First-principles data

C4H4Ag2O4S (#14); r2SCAN+rVV10; electrons per atom (filled shells, O 2p) 4.7; band centre from the valence band top (filled shells, O 2p) -4.34 eV; electrons per atom (filled shells, S 3p) 3.9; band centre from the valence band top (filled shells, S 3p) -4.12 eV
Na3Tl5 (I4/mmm); r²SCAN; permittivity at 633 nm (ε1) -20; permittivity at 633 nm (ε2) 6.6
SrMnHfN3 (#11); r2SCAN shifted to the HSE06 gap; calculated onset above band gap 0.84 eV; onset of direct absorption at 10 per μm 2.17 eV; efficiency of an ideal solar cell 0.5 μm thick by direct absorption 15.6 %
Co4ZnGa5 (#123); r²SCAN; mean Bader charge (Co) -0.31 e; mean Bader charge (Zn) 0.04 e; mean Bader charge (Ga) 0.24 e